DFT results

Crystal	Symmetry	Case	Method	Result
Pd7Cu5	-	(100)-oriented film, about 7 Å thick ({10-10} on the underlying hexagonal axes)	DFT (r2SCAN)	density of states within about 0.2 eV of the Fermi energy 1.312 states/eV per atom
Fe4Al3	-	(001)-oriented film, about 10 Å thick ({100} on the underlying cubic axes), with In for the outermost Al	AM05	density of states within about 0.2 eV of the Fermi energy 0.753 states/eV per atom; DOS spin polarization near EF -31.33 %; maximum atom-resolved spin moment 2.323 μB
(100) SrRh2Sn2 surface	#129	9.0 Å film	DFT (LDA)	density of states within about 0.2 eV of the Fermi energy 0.631 states/eV per atom
(100) La3Co surface	#62	3.5 Å film	DFT (PBEsol)	density of states within about 0.2 eV of the Fermi energy 2.011 states/eV per atom